amorphous InGaZnO4 (a-InGaZnO4), O atom (bonded to 2 Ga and 1 Zn; 2.45 Å from the defect) at an O vacancy holding one H (charge +1; as H on metal; the missing O was bonded to 2 Ga and 2 Zn; nearest metals Zn at 1.7 Å, Ga at 1.7 Å, Ga at 2.3 Å, Zn at 2.6 Å and Zn at 3.6 Å) by HSE06 on r2SCAN geometries (remark: such values missed their lab check; a learned potential made the glass) → ¹⁷O quadrupolar coupling constant C_Q 4.07 MHz